Computed values

| compound | symmetry | case | method | remark | result |
|---|---|---|---|---|---|
| Ta | Im-3m | free-standing 1.81 nm thick (111) film, 19 atomic layers, 300 K, current along [1-21] | PBEsol on rescaled r2SCAN geometries | not checked against measurements; functionals differ widely on its moments | ballistic Landauer conductance per unit width at μ − E_F = -0.2 eV 17.3 G₀/nm; ballistic Landauer conductance per unit width at μ − E_F = -0.1 eV 16.7 G₀/nm; ballistic Landauer conductance per unit width at μ − E_F = +0.1 eV 15.4 G₀/nm; ballistic Landauer conductance per unit width at μ − E_F = +0.2 eV 14.5 G₀/nm |
| the gas-phase dissociation InF3(CO)⁻ → InF2(CO) + F⁻ | - | - | ωB97M-V//ωB97X-D3(BJ) | not checked against measurements; the ion is at best metastable | reaction energy for dissociation at 0 K 3.21 eV |
| a-In–Ga–Zn–O with cation ratio In:Ga:Zn = 2:1:1 | - | O atom (bonded to 1 In, 1 Ga and 1 Zn; 3.82 Å from the defect) at interstitial H (charge -1; as a hydroxyl; nearest metals In at 2.6 Å, In at 2.6 Å, Ga at 2.6 Å, In at 3.0 Å and In at 3.1 Å) | DFT (r2SCAN) | such values missed their lab check; a learned potential made the glass; it may ionize in a larger cell; metals trap two of the electrons, and in HSE06 such forms are almost never as stable as charge +1; includes a lasting rearrangement of the glass | ¹⁷O QCC (C_Q) 5.46 MHz; quadrupolar asymmetry 0.52 |
| fluorine-terminated rutile SnO2(110) at 9.3 F nm⁻² | - | ligand transfer F* + BCl3 → Cl* + BFCl2, which hands Cl to a top Sn atom (originally bonded to 5 O and 1 F), 1.29 nm² cell | RPBE//r2SCAN+rVV10 | r2SCAN+rVV10 missed its lab check on barriers; its electronic state is in doubt; sensitive to the slab's thickness | ΔE‡ relative to the adsorbed state 0.98 eV; transition-state energy relative to the separated reactants 1.22 eV; E_TS − E_products(ads) 1.70 eV; overall energy barrier, desorption included (largest energy rise from any state to any later state) 1.22 eV |
| atomic Cl adlayer on Al-terminated RuAl(100) | - | 1.07 nm² cell | RPBE//rev-vdW-DF2 | not checked against measurements | ΔE_f per adsorbate at 11.2 nm^-2 vs. Cl2(g), mean -1.53 eV |
| gas-phase dissociative electron attachment e⁻ + PH2Et → PH2⁻ + C2H5 | - | - | r2SCAN-D4//ωB97X-D3(BJ) | not checked against measurements | reaction threshold energy from thermochemistry at 0 K 1.52 eV |
| free pair of neutral molybdenum and bismuth atoms | - | lowest electronic state found, classical scattering by the repulsive part of the potential, Bi striking Mo at rest, by laboratory energy | scalar-relativistic r2SCAN | not checked against measurements | nuclear stopping cross section per target atom at a projectile energy of 318 eV 812 eV Å²; nuclear stopping cross section per target atom at a projectile energy of 953 eV 1540 eV Å²; nuclear stopping cross section per target atom at a projectile energy of 3178 eV 2910 eV Å²; nuclear stopping cross section per target atom at a projectile energy of 9534 eV 4860 eV Å² |
| amorphous HfO2 with an initial OH density of 6.7 × 10¹⁴ cm⁻², after adsorbing 0.8 × 10¹⁴ HF cm⁻² | - | 1.20 nm² cell | r2SCAN+rVV10 | a rebuilt layer, which a real surface needn't reach; one patch of a glass that a learned potential made | mean Bader charge before modification of surface Hf bonded to 1 F of the added atoms 2.74 e; mean Bader charge of surface Hf bonded to 1 added F, after modification 2.78 e; pre-modification average Hf–O back-bond distance (bonds that remain unbroken) at surface Hf sites that bind 1 added F 2.148 Å; average backbond length to O after the modification for surface Hf bound to 1 of the added F (intact backbonds only) 2.161 Å |
| gas-phase dissociative electron attachment e⁻ + TeH(OMe) → Te(OMe) + H⁻ | - | - | PBE0-D3(BJ)//ωB97X-D3(BJ) | not checked against measurements | reaction threshold energy from thermochemistry at 0 K 1.96 eV |
| PtF3⁻ formation by gas-phase elimination of atomic F from PtF4⁻ | - | - | ωB97M-V//ωB97X-D3(BJ) | not checked against measurements | reaction energy for dissociation at 0 K 4.34 eV |
| SiHMe3 adsorbed on Mo(110), with half a layer of O in threefold hollows (2×1) | - | coverage 0.89 per nm², intact | vdW-DF2 | not checked against measurements; at best metastable, as a reacted form is lower in r2SCAN+rVV10 | E_ad (negative values indicate attraction to the surface) -0.65 eV |
| amorphous In-Zn mixed oxide with a molar In-to-Zn ratio of 1:1 | - | O atom (bonded to 3 In and 1 Zn at 2.01 to 2.26 Å), defect-free, quenched sample 2 | HSE06 on r2SCAN geometries | such values missed their lab check; a learned potential made the glass | ¹⁷O QCC (C_Q) 2.66 MHz |
| GaN (gallium nitride) | - | gallium-site scandium neighboring interstitial hydrogen, charge +1, Cs symmetry, atom: the defect's H, with 1 N as neighbours | DFT (r2SCAN) | - | maximum eigenvalue of the atom's 3×3 on-site Hessian block (all other atoms frozen) 38.7 eV/Å²; self-force constant along the middle principal axis with the rest of the lattice frozen 3.64 eV/Å²; minimum principal value of the onsite force-constant tensor Φ_ii (all other atoms clamped) 3.34 eV/Å²; harmonic ZPE(H) − ZPE(D) 92 meV |
| a-InGaZnO4 (cooling rate 3 K/ps) | - | O atom (bonded to 2 In and 2 Zn at 1.96 to 2.33 Å), defect-free, quenched sample 3 | DFT (r2SCAN) | such values missed their lab check; a learned potential made the glass; the sign means little, as η is near 1 | ¹⁷O QCC (C_Q) -2.22 MHz; quadrupolar asymmetry 0.96 |
| amorphous Al2O3 with 7.2 OH per nm² | - | trimethylgallium adsorbed, 1.11 nm² cell | transition-state theory on HSE06-D3(BJ)//r2SCAN+rVV10 | not checked against measurements; includes a surface proton's move; one patch of a glass that a learned potential made; the slab has a lower form | E_a(molecular desorption, 250 °C) in the Arrhenius rate law 1.24 eV; lg(k_des/s⁻¹), molecular desorption, T = 150 °C 3.5; lg(k_des/s⁻¹), molecular desorption, T = 250 °C 6.4; lg(k_des/s⁻¹), molecular desorption, T = 350 °C 8.3; lg(k_des/s⁻¹), molecular desorption, T = 450 °C 9.7 |
| a-In–Ga–Zn–O with cation ratio In:Ga:Zn = 1:1:4 | - | O atom (bonded to 1 In and 2 Zn; 2.59 Å from the defect) at interstitial H (charge -1; as H on metal; nearest metals Zn at 1.7 Å, Zn at 1.7 Å, In at 2.8 Å, Ga at 3.0 Å and Zn at 3.4 Å) | DFT (r2SCAN) | not checked against measurements; a learned potential made the glass; usually not the lowest form at this charge; without the cell's charged background, about 0.2 eV higher per unit of positive charge; with the core hole its sign may differ | initial-state oxygen 1s core-electron binding energy minus its mean value in the film without defects -0.93 eV; O 1s binding energy shift in the initial-state approximation, relative to the same atom without the defect -0.31 eV |